Calculated properties

Hf2Nb4CN5 (space group P3m1)
functional: PBEsol
mean density of states in a window of roughly ±0.4 eV centred on EF: 0.376 states/eV per atom
Hill-averaged shear modulus GH: 160.9 GPa
isotropic Young's modulus in the Voigt–Reuss–Hill (VRH) scheme: 410.7 GPa
elastic stiffness c11: 503.8 GPa
elastic stiffness c12: 179.3 GPa
elastic stiffness c13: 232.0 GPa

Hf2TaIrO8 (space group Cmm2)
functional: PET-MAD-S 1.6 (machine-learned potential)
K0: 229 GPa